AlGa3O6 (No. 146), under biaxial strain of +1.5% in the (0001) plane by r2SCAN+D3(BJ) -> me* 0.27 m_0
tetragonal SiS2, under biaxial strain of -0.75% in the (001) plane by DFT-LDA -> lowest Γ-point phonon frequency excluding acoustic modes (imaginary reported as negative) 120.3 cm^-1, orientationally averaged electronic relative permittivity εr,∞ 5.809, polarization-averaged long-wavelength refractive index 2.410, refractive index difference ne − no 0.041